[ωB97M-V/SMD//B3LYP-D4 with no outer waters] aqueous conversion of [Co(HPO4)(H2O)5]⁺ (octahedral, singlet, ligand bound by 1 phosphoryl O, protonated at phosphoryl O) to [Co(H2PO4)(OH)(H2O)4]⁺ (octahedral, quintet, ligand bound by 1 phosphoryl O, protonated at phosphoryl O ×2), balanced by liquid water; ligand, in any protonation state: phosphate (remark: not checked against measurements): standard Gibbs energy change (ΔG°, 25 °C) = 10.9 kJ mol⁻¹
[RPBE] Ni3Si [Pm-3m], off-center N on Si's site (remark: not checked against measurements): ΔE_f relative to the most stable N site (Ni-rich limit set by E_f = 0 for a native defect) = 0.12 eV, ΔE_f relative to the most stable N site (Si-rich limit set by E_f = 0 for a native defect) = 1.74 eV, formation energy relative to the most stable N site, at the midpoint of the chemical potential range = 0.93 eV
[B2GP-PLYP-D3(BJ)//ωB97X-D3(BJ)] gas-phase ion-pair process e⁻ + SiCl3(OAc) → SiCl3⁺ + OAc⁻ + e⁻ (remark: not checked against measurements): thermochemical threshold at 0 K = 9.61 eV
[r²SCAN ΔSCF on r²SCAN+rVV10 geometries] (0001) surface of β-Si3N4 with NH2 and NH coverages of 6.0 and 6.0 nm⁻², C atom (in a molecule with no bond to the surface; bonded to 3 H and C) of intact adsorbed acetic acid, 0.67 nm⁻² coverage (remark: not checked against measurements): ΔE_B(C 1s) relative to C coordinated by 3 H and one C in AcOH gas = -1.90 eV, C 1s chemical shift in the initial-state approximation, referenced to carbon bonded to 3 H and one C in the free AcOH molecule = -0.95 eV, relaxation contribution to the C 1s chemical shift, referenced to carbon bonded to 3 H and one C in the free AcOH molecule = -0.95 eV
[HSE06 ΔSCF on r²SCAN+rVV10 geometries] clean AlN(10-10), surface N atom (bonded to H and 3 Al; level with the adsorbate-free surface's top heavy atom) beside reacted acetic acid (split into C2H3O2 (on Al) and H (on N)), 1.08 nm⁻² coverage (remark: its lab check passed, but had no case like this; other products may be lower): N 1s XPS peak position on a binding-energy scale zeroed at the adsorbate-free surface's vacuum level and calibrated with one measured line = 402.53 eV, N 1s binding energy shift relative to the substrate peak = 1.41 eV
[r²SCAN] Zn vacancy with added 2 H near the interface of amorphous HfO2 on amorphous InGaZn4O7, a-InGaZn4O7 side of interface 1, d = 2.2 Å (remark: one site in one model; includes a wider rearrangement of the stack; not checked against measurements): total detachment energy of 2 H to free atoms, Fermi level at midgap of amorphous InGaZn4O7 = 8.29 eV, total detachment energy of 2 H to free atoms, Fermi level at the conduction band edge of amorphous InGaZn4O7 = 6.97 eV
[r²SCAN] MoSi2 [I4/mmm], C11b structure, under a constant hydrostatic pressure of 4 GPa, in tension along [100], other stresses relaxed, stress and strain counted from the hydrostatic state: true axial stress σ_t under 1% tensile strain = 3.95 GPa, true axial stress σ_t under 2.5% tensile strain = 9.51 GPa, true axial stress σ_t under 5% tensile strain = 18.0 GPa, true axial stress σ_t under 7.5% tensile strain = 25.4 GPa, true axial stress σ_t under 10% tensile strain = 31.8 GPa, true axial stress σ_t under 12.5% tensile strain = 37.2 GPa
[HSE06] wurtzite GaN with 16.7% Zn and 16.7% Ti on the cation sublattice, zero pressure, one Ga32Zn8Ti8N48 SQS (remark: not checked against measurements): static dielectric constant in the c-plane, strain-clamped = 11.02, clamped static relative permittivity along the c axis = 12.81
[r²SCAN + harmonic transition-state theory] •Si≡(Ge,O,Si) dangling bond near the interface of the HfO2/SiO2/Si0.75Ge0.25(001) stack with the Si0.75Ge0.25 strained to Si, 0.6 Å into the Si0.75Ge0.25 from interface 1, the upper (001) face of Si0.75Ge0.25 against SiO2, total charge +1, reaction: Si-H + H on an anion → bare Si + H2 (remark: one path at one site in one model; only H's modes are counted, with one too many at the saddle; no tunnelling; the same calculation in HSE06 missed its lab check): reverse H/D kinetic isotope effect at 125 °C = 1.1, reverse H/D kinetic isotope effect at 400 °C = 1.2
[rev-vdW-DF2] elementary step *SiI + *H → *HI + *Si on the Ni-terminated (100) surface of δ-phase Ni2Si (b < a < c setting) (remark: not checked against measurements; a bond is so stretched that an adsorbate may be little more than its pieces; the surface itself rearranges): surface reaction energy ΔE, each adsorbate in its own cell = 0.97 eV
[RPBE//rev-vdW-DF2] the reaction Co(CO)(NO)* → Co(NO)* + CO* on Si-terminated CoSi2(111) (remark: this method puts whole depositions too far uphill): surface reaction energy ΔE, each adsorbate in its own cell = -1.08 eV
[LAK on r²SCAN geometries] amorphous InGaZnO4 (cooled at 270 K/ps), O atom (bonded to 2 In and 2 Ga; 2.53 Å from the defect) at an O vacancy holding one H (charge -1; as H on metal; the missing O was bonded to 1 In, 1 Ga and 2 Zn; nearest metals Zn at 1.7 Å, Zn at 1.8 Å, Ga at 1.8 Å, In at 2.6 Å and Zn at 3.3 Å) (remark: such values missed their lab check; a learned potential made the glass; it may ionize in a larger cell; metals trap two of the electrons, and in HSE06 such forms are almost never as stable as charge +1): oxygen-17 quadrupolar coupling C_Q = 2.14 MHz
[scalar-relativistic Hartree-Fock] carbon–cesium neutral-atom pair in isolation, b = 0 trajectory on the lowest electronic state found, as a function of relative translational energy (remark: not checked against measurements): minimum approach distance at an energy of 1 eV = 2.024 Å, minimum approach distance at an energy of 3 eV = 1.842 Å, minimum approach distance at an energy of 10 eV = 1.488 Å, minimum approach distance at an energy of 30 eV = 1.213 Å, minimum approach distance at an energy of 100 eV = 0.927 Å, minimum approach distance at an energy of 300 eV = 0.667 Å
[harmonic transition-state theory on RPBE//rev-vdW-DF2] Al(CH3)Cl2* → AlCl2* + CH3* on the Al-terminated γ-TiAl (110) surface: log10 of the forward rate coefficient in s⁻¹ at 200 °C = 8.0, log10 of the forward rate coefficient in s⁻¹ at 300 °C = 8.7, log10 of the forward rate coefficient in s⁻¹ at 400 °C = 9.3, log10(k_rev/s⁻¹) at 300 °C, per site at unit coverages = 9.9, log10 of the reactive sticking probability at 300 °C = -0.6
[PBE0-D3(BJ)//ωB97X-D3(BJ)] electron-impact ion-pair formation from gas-phase CrOF4 giving O⁺ and CrF4⁻ (remark: not checked against measurements): thermochemical threshold at 0 K = 11.91 eV
[scalar-relativistic PBE0] helium–germanium neutral-atom pair in isolation, most stable electronic state found, E = 0 for the dissociated atoms (remark: not checked against measurements): pair interaction energy at an interatomic distance of 2.2 Å = 0.081 eV, pair interaction energy at an interatomic distance of 2.4 Å = 0.024 eV
[r²SCAN on HSE06 geometries] alpha-quartz SiO2 [P3221], C on Si's site next to interstitial O, charge +1, spin 1/2, about C1 symmetry, nucleus: Si with 4 O at 1.59 to 1.71 Å, 2.44 Å from the atom with the most spin: net unpaired spin inside the atomic Voronoi polyhedron = 0.004 electrons
[HSE06 + Boltzmann transport with a constant mean free path] ScNi4Sn [No. 216], r²SCAN geometry (remark: the same calculation in r2SCAN missed its lab check): Hall carrier density at 295 K from the absolute value of the average Hall coefficient = 3.84 ×10²² cm⁻³, Hall mobility μ_H at 295 K per nanometer of mean free path = 1.12 cm² V⁻¹ s⁻¹
[r²SCAN ΔSCF on HSE06 geometries] relaxed-Si0.5Ge0.5(001)/SiO2 heterostructure, O atom (bonded to 2 Si at 1.60 to 1.63 Å with an angle of 135°; 3.4 Å from the defect's centre; 1.6 Å into the amorphous SiO2 from the interface) at a Ge dangling bond (backed by two Si and one Ge) (charge 0; spin moment 1 μB; 0.5 Å into the Si0.5Ge0.5 from the interface) in a stack (remark: atoms' shifts narrowly missed their lab check; one small model of the interface; the alloy is an ordered stand-in; the mean of any spin-split line): ΔBE (O 1s, same atom, with defect minus without) = -0.05 eV
[LAK on r²SCAN geometries] a-InGaZnO (In:Ga:Zn = 5:1:6), Zn atom (bonded to 4 O; 2.23 Å from the defect) at an O vacancy (charge +2; the missing O was bonded to 2 In and 2 Zn; nearest metals In at 2.2 Å, Zn at 2.2 Å, Zn at 2.2 Å, In at 2.3 Å and Zn at 3.6 Å) (remark: such values missed their lab check; a learned potential made the glass; includes a lasting rearrangement of the glass; the sign means little, as η is near 1): ⁶⁷Zn NQCC (C_Q) = 17.5 MHz
[PBE0-D3(BJ)//ωB97X-D3(BJ)] gaseous SO2I2, name: diiododioxosulfur (remark: not checked against measurements): vertical ionisation energy (VIE) = 9.80 eV, adiabatic ionization potential (cation consists of loosely bound fragments) = 8.17 eV, EA_vert = 2.30 eV, EA (adiabatic) = 3.48 eV, anion vertical electron detachment energy (VEDE) = 4.01 eV
[r²SCAN+rVV10 on rescaled rev-vdW-DF2 geometries] B_Al in RuAl(110) (Al/Ru-terminated, site depth 2.1 Å) (remark: the same calculation in rev-vdW-DF2 missed its lab check on pure metals; the slab may have a lower magnetic state): B-on-Al defect formation energy E_f (chemical potentials: gas-phase BH3 − 3/2 H2 for B, elemental solid for Al) = 1.01 eV, segregation energy E_seg with respect to the same type of site at a depth of 4.2 Å (negative if this site is favoured) = -0.15 eV
[r²SCAN+rVV10] Mg/Si co-doped rocksalt AlN with 25% Mg and 25% Si on the cation sites, zero pressure, one Al24Mg12Si12N48 SQS (remark: not checked against measurements): a-axis length = 4.056 Å
[HSE06 on r²SCAN geometries] a-InGaZnO (In:Ga:Zn = 10:1:1), In atom (bonded to 6 O; 3.23 Å from the defect) at an O vacancy holding one H (charge -1; as H on metal; the missing O was bonded to 3 In and 1 Zn; nearest metals In at 1.7 Å, In at 2.0 Å, In at 2.3 Å, In at 3.5 Å and In at 3.9 Å) (remark: such values missed their lab check, which had only other elements; a learned potential made the glass; it may ionize in a larger cell; metals trap two of the electrons, and in HSE06 such forms are almost never as stable as charge +1): indium-115 quadrupolar coupling C_Q = -191 MHz
[r²SCAN+rVV10] clean Si0.75Ge0.25(001)-2×1, band of the symmetric Si-Cl stretch of Cl bonded to Si (mixed with the Si-Si stretch of SiH bonded to two Cl and Si; one mode per cell) at the reacting site after the step SiH2Cl2(g) → SiHCl2* + H* (at the two atoms of one dimer (bare Si and bare Si)), lateral cell size 2.4 nm² (remark: the product may have lower forms): wave number (harmonic) = 535 cm^-1
[r²SCAN] diamond cubic Si [Fd-3m], S on Si's site, in its lowest form at each charge: isotropic elastic dipole in charge state +2 with the Fermi level at the VBM (positive for lattice expansion) = 0.2 eV
[LC-ωPBE-D3(BJ)/SMD//B3LYP-D4] the aqueous cleavage of the Si-Cl bond of SiCl3-Cl by acid hydrolysis with H3O⁺, 3 further explicit waters, etchant at 1 mol/L, associative path (remark: this method missed its lab check; probably too high, as the hydronium must stay beside the bond): largest free energy barrier at 25 °C measured from the reactants or any preceding minimum = 84.3 kJ mol⁻¹, log₁₀(k_TST/s⁻¹) per bond (25 °C, [etchant] = 1 M) = -2.0
[HSE06 on r²SCAN+rVV10 geometries] zinc blende ZnO with Mg on 66.7% of the cation sites, stress-free, one quasi-random Mg32Zn16O48 cell (remark: not checked against measurements): relative energy (wurtzite phase = 0) = 49.9 meV per formula unit
[HSE06] interstitial H2 in a-In2O3 (remark: a learned potential made the glass; not checked against measurements): standard deviation of the lowest single-hop H2 migration barrier over void-adjacent sites in charge state 0 = 0.37 eV, standard deviation σ over sites neighbouring voids of the smallest single-jump energy barrier for H2 to form a metal–hydrogen bond and an OH group in the 0 charge state = 0.03 eV
[RPBE] Cu [No. 225], V_Cu-mediated Ge_Cu diffusion, path: the lowest for long-range travel (remark: a rival form or path lies close; the same calculation in PBEsol missed its lab check): lowest principal value of the migration dipole tensor, P_saddle − ⟨P_ground⟩ with the ground state averaged over its orientations (positive when it dilates the lattice) = -0.3 eV, middle eigenvalue of ΔP = P_saddle − ⟨P_ground state⟩, with ⟨ ⟩ the average over orientations (positive for lattice expansion) = 0.3 eV, max. principal value of the migration dipole tensor, transition state minus orientational average of the ground state (> 0 for expansion) = 5.0 eV
[r²SCAN with HSE06 band edges] zinc-blende AlP [No. 216], Ta_i defect, atoms exchanged with reservoirs of the pure elements (remark: a lower state may be missing; not checked against measurements): ΔH_f (E_F = E_VBM + E_g/2) = 3.20 eV, defect charge state q (E_F at midgap) = 2 e
[r²SCAN+rVV10//rev-vdW-DF2] reaction Ru(MeCp)2(g) + 5 H2(g) → Ru(s) + 6 C2H4(g) (remark: this method missed its lab check, putting depositions too far uphill): E_elec(products) − E_elec(reactants) = 1.26 eV, reaction free energy ΔG(T = 200 °C, p_i = 1 bar for each gas) = 0.86 eV, reaction free energy ΔG(T = 300 °C, p_i = 1 bar for each gas) = 0.66 eV, reaction free energy ΔG(T = 400 °C, p_i = 1 bar for each gas) = 0.47 eV